First-principles data

TiAg (space group No. 51) (ε_biax = +2.4% in the (010) plane, all other strains zero) was studied in HSE03, where its net magnetization equals 0.78 Bohr magnetons per atom.
Within r2SCAN+rVV10, CaFe2I6 (space group No. 12) is found to have a net magnetization of 0.89 Bohr magnetons per atom.